compound & space group & case & functional & result \\
\hline
Mg2TiSiO6 & R3 & - & MACE-MPA-0 (machine-learned potential) & shear modulus (VRH average) 94.07 GPa; isotropic Young's modulus in the Voigt–Reuss–Hill (VRH) scheme 237.7 GPa; elastic constant C11 348.4 GPa; elastic constant C12 134.3 GPa; elastic constant C13 72.90 GPa; elastic constant C33 275.9 GPa \\
ordered Ga0.5Al0.5Sb & R3m & - & PBE & shear modulus (VRH average) 29.46 GPa; isotropic Young's modulus in the Voigt–Reuss–Hill (VRH) scheme 72.90 GPa; elastic constant C11 90.18 GPa; elastic constant C12 26.51 GPa; elastic constant C13 21.96 GPa; elastic constant C33 94.86 GPa \\
Pb3SeTe2 & P-6m2 & in the Ca3SeTe2 lattice & rev-vdW-DF2 & shear modulus (VRH average) 22.62 GPa; isotropic Young's modulus in the Voigt–Reuss–Hill (VRH) scheme 61.17 GPa; elastic constant C11 81.36 GPa; elastic constant C12 58.37 GPa; elastic constant C13 59.91 GPa \\
rocksalt scandium(III) nitride & - & - & r2SCAN & shear modulus (VRH average) 168.4 GPa; isotropic Young's modulus in the Voigt–Reuss–Hill (VRH) scheme 400.2 GPa; elastic constant C11 419.5 GPa; elastic constant C12 110.9 GPa; elastic constant C44 178.6 GPa \\